## amorphous InGaZnO4 generated with a cooling rate of 3 K/ps, In atom (bonded to 6 O; 2.32 Å from the defect) at interstitial H (charge -1; as a hydroxyl; nearest metals In at 2.3 Å, Ga at 2.5 Å, In at 2.5 Å, Ga at 2.8 Å and Zn at 3.0 Å)
DFT-r2SCAN results
remark: not checked against measurements; a learned potential made the glass; metals trap two of the electrons, and in HSE06 such forms are almost never as stable as charge +1; without the cell's charged background, about 0.2 eV higher per unit of positive charge; with the core hole its sign may differ
In 1s BE shift (initial state only) vs. mean In BE of the defect-free film: 0.21 eV
initial-state contribution to the In 1s binding energy shift, referenced to the same atom with no defect present: 0.45 eV